{"compound": "reaction Rh(EtCp)(chd)* → Rh(cyclo[C(CHCH3)CHCHCHCH])(chd)* + H* on Rh(111) precovered with 7.6 CO per nm²", "system": "1.57 nm² cell, chd: 1,3-cyclohexadiene", "method": "harmonic transition-state theory on RPBE//rev-vdW-DF2", "remark": "any barrier to entering the layer is left out; may be too fast, as any rise to the separated fragments isn't counted", "log10 of the reactive sticking coefficient at 300 °C, neglecting site blocking by the layer": -19.6}
{"compound": "dissociation step *Al(CH₃)₃ → *Al(CH₃)₂ + *CH₃ on Al/Mo(321) with 5.4 Al atoms per nm² already on the surface", "system": "periodic surface cell of 1.11 square nanometres", "method": "harmonic transition-state theory on RPBE//rev-vdW-DF2", "remark": "the barrier may be too low, as DFT didn't follow the whole path; may be too fast, as any rise to the separated fragments isn't counted", "log10 of the reactive uptake coefficient per gas-surface collision at T = 300 °C": -3.8}